Task: estimate the r2SCAN+D3(BJ) result for GaBNAs (P6̄m2) ((0001) plane strained biaxially by +0.5%).
Answer: calculated Eg 0.31 eV